Calculated properties

Ti$_2$CN (I4$_1$/amd, No. 141), Be diffusing by the vacancy mechanism, ordered alloy, substitutional on the Ti site, paired with a Ti vacancy
functional: optB86b-vdW on r²SCAN geometries
remark: not checked against measurements; activation energies built on it missed their lab check
activation energy for migration in three dimensions: 3.48 eV
energy of the highest solute–vacancy exchange transition state above the lowest-energy solute–vacancy pair: 3.48 eV

pentatitanium trisilicide (Ti$_5$Si$_3$) (P6$_3$/mcm, No. 193), interstitial Sb ($\mathrm{Sb_{i}}$) diffusion
functional: r2SCAN meta-GGA
remark: not checked against measurements
migration energy along [001]: 3.06 eV
upper bound on the barrier to 3D long-range migration, E$_m$: 6.59 eV
highest saddle-point energy along the Sb diffusion path relative to bulk Sb: 3.66 eV
relative energy of the true interstitial configuration, referenced to the most stable configuration with the atom on a host site: 0.99 eV
E$_m$ for the direct interstitial mechanism, solute never residing on a host site: 2.07 eV

niobium(III) nitride (NbN) (P$\bar{6}$m2, No. 187), Fe diffusing by the vacancy mechanism, substitutional on the N site, paired with V_N
functional: RPBE on r²SCAN geometries
remark: not checked against measurements; activation energies built on it missed their lab check
in-plane migration barrier, (001) plane: 3.12 eV
upper bound on the barrier to 3D long-range migration, E$_m$: 4.94 eV
energy of the highest solute–vacancy exchange transition state above the lowest-energy solute–vacancy pair: 2.04 eV

diffusion of the pair of substitutional Ni and a vacancy on Si sites in bulk C11b MoSi2
functional: DFT (PBEsol)
remark: not checked against measurements
migration energy: 0.44 eV

diffusion of the pair of substitutional P and a vacancy on Si sites along the (011) twin boundary in MnP-type NiSi
functional: r2SCAN meta-GGA
remark: not checked against measurements
migration energy along [100]: 1.56 eV
migration energy along [01$\bar{1}$]: 1.56 eV
lowest activation energy for migration along the boundary minus that in the bulk: 0.08 eV
migration barrier in the easiest direction minus the bulk's, plus the segregation energy: -0.20 eV

diffusion of the pair of substitutional Ti and a vacancy on Si sites along the Σ11 (113)[1-10] symmetric tilt grain boundary in fluorite NiSi2
functional: RPBE
remark: not checked against measurements
migration energy along [1$\bar{1}$0]: 1.81 eV
migration energy along [33$\bar{2}$]: 2.72 eV
lowest activation energy for migration along the boundary minus that in the bulk: 0.59 eV
migration barrier in the easiest direction minus the bulk's, plus the segregation energy: -0.96 eV

Nb$_4$N$_3$ (I4/mmm, No. 139), interstitial Ta ($\mathrm{Ta_{i}}$) diffusion
functional: RPBE on r²SCAN geometries
remark: not checked against measurements
in-plane migration barrier, (001) plane: 1.07 eV
upper bound on the barrier to 3D long-range migration, E$_m$: 2.65 eV
highest saddle-point energy along the Ta diffusion path relative to bulk Ta: 8.47 eV
relative energy of the true interstitial configuration, referenced to the most stable configuration with the atom on a host site: 0.29 eV
E$_m$ for the direct interstitial mechanism, solute never residing on a host site: 2.37 eV

anatase titanium(IV) oxide, interstitial Br ($\mathrm{Br_{i}}$) diffusion, path: the lowest for long-range travel within one plane, charge -1
functional: r2SCAN meta-GGA
remark: not checked against measurements
migration barrier: 0.85 eV
migration volume (positive if pressure raises the barrier): -5.3 Å3
biaxial strain sensitivity of the activation energy for migration, (001) plane, tension positive: -95 meV/%
lower limit over orientations of the slope of hopping barrier versus tensile strain, uniaxial loading along [100]: -106 meV/%
highest change in migration barrier per unit tensile strain over all orientations, uniaxial stress along [100]: 29 meV/%

diffusion of the pair of substitutional S and a vacancy on Al sites along the (112)[1-10] symmetric tilt grain boundary in θ-CuAl2
functional: RPBE
remark: not checked against measurements; the defect's lowest form includes an antisite, and might come apart; a path might leave an antisite behind; a lower path may exist
migration energy along [1$\bar{1}$0]: 1.24 eV
migration energy along [11$\bar{1}$]: 1.24 eV
lowest activation energy for migration along the boundary minus that in the bulk: 0.44 eV
migration barrier in the easiest direction minus the bulk's, plus the segregation energy: -0.55 eV

dinickel silicide (Ni$_2$Si) (Pnma, No. 62), interstitial Rh ($\mathrm{Rh_{i}}$) diffusion, lattice constants ordered as b < a < c
functional: RPBE on r²SCAN geometries
remark: not checked against measurements
migration energy along [010]: 1.48 eV
activation energy for migration in three dimensions: 1.54 eV
highest saddle-point energy along the Rh diffusion path relative to bulk Rh: 3.76 eV

diffusion of the pair of substitutional O and a vacancy on N sites along the Σ3 (112)[1-10] symmetric tilt grain boundary in rock-salt TiN
functional: DFT (PBEsol)
remark: not checked against measurements
migration energy along [1$\bar{1}$0]: 2.67 eV
migration energy along [11$\bar{1}$]: 3.84 eV
lowest activation energy for migration along the boundary minus that in the bulk: -0.69 eV
migration barrier in the easiest direction minus the bulk's, plus the segregation energy: -1.83 eV

molybdenum monocarbide (MoC) (P$\bar{6}$m2, No. 187), Ti diffusing by the vacancy mechanism, substitutional on the Mo site, paired with V_Mo
functional: optB86b-vdW on r²SCAN geometries
remark: not checked against measurements; activation energies built on it missed their lab check
in-plane migration barrier, (001) plane: 3.05 eV
upper bound on the barrier to 3D long-range migration, E$_m$: 3.33 eV
energy of the highest solute–vacancy exchange transition state above the lowest-energy solute–vacancy pair: 1.81 eV

diffusion of the substitutional P–Rh-vacancy pair along the Σ3 (111)[1$\bar{1}$0] STGB of CsCl-type RhAl
functional: r2SCAN meta-GGA
remark: not checked against measurements
migration energy along [1$\bar{1}$0]: 1.90 eV
migration energy along [11$\bar{2}$]: 1.90 eV
lowest activation energy for migration along the boundary minus that in the bulk: -1.64 eV
migration barrier in the easiest direction minus the bulk's, plus the segregation energy: -4.11 eV

TaN (P-62m), Hf migration by the vacancy mechanism, on Ta's site, paired with a vacancy of Ta
functional: PBEsol on r²SCAN geometries
remark: not checked against measurements; activation energies built on it missed their lab check
in-plane migration barrier, (001) plane: 3.69 eV
upper bound on the barrier to 3D long-range migration, E$_m$: 4.25 eV
energy of the highest solute–vacancy exchange transition state above the lowest-energy solute–vacancy pair: 3.07 eV

titanium carbosilicide (Ti$_3$SiC$_2$) (P6$_3$/mmc, No. 194), interstitial Nb ($\mathrm{Nb_{i}}$) diffusion
functional: r2SCAN meta-GGA
remark: not checked against measurements; a lower, disordered structure isn't counted
in-plane migration barrier, (001) plane: 0.23 eV
highest saddle-point energy along the Nb diffusion path relative to bulk Nb: 2.74 eV
relative energy of the true interstitial configuration, referenced to the most stable configuration with the atom on a host site: 0.01 eV
E$_m$ for the direct interstitial mechanism, solute never residing on a host site: 0.89 eV

ruthenium monoaluminide (RuAl) (Pm$\bar{3}$m, No. 221), Hf diffusing by the vacancy mechanism, starting from Hf_Ru + V_Ru, lowest-energy pair with Hf moved to the Al site
functional: RPBE on r²SCAN geometries
remark: not checked against measurements; an upper bound; activation energies built on it missed their lab check
activation energy for migration in three dimensions: 2.45 eV
energy of the highest solute–vacancy exchange transition state above the lowest-energy solute–vacancy pair: 1.68 eV